DFT results

Crystal  Symmetry  System  Functional  Remark  Computed band-gap energy [eV]
Sc2Ge2Te5  P-3m1  -3% uniaxial deformation along [1-100]  GLLB-SC  -  0.83
Mn2ZrSnO6  R3  -  PBE  -  1.20
ordered Sn0.125Ge0.125Si0.75  P-42m  -  LDA  doubtful: the gap is so narrow that the bands may be crossed or inverted  0.02
ZnAl2CGe  P3m1  -  WC  -  0.00